When gaseous FeCp(SiH3)(CO)2 (name: dicarbonyl(cyclopentadienyl)(silyl)iron) is calculated with ωB97X-D3(BJ), the ∠Cp–Fe–Si is 120 °.